{"formula": "CaNpNi8B2", "sg": "P6/mmm, no. 191", "xc": "r2SCAN", "cell volume per atom [Å^3/atom]": 12.1}
{"formula": "ZnCN2", "sg": "I-42d", "xc": "r²SCAN+rVV10", "modulus of rigidity [GPa]": 23, "tensile modulus [GPa]": 64}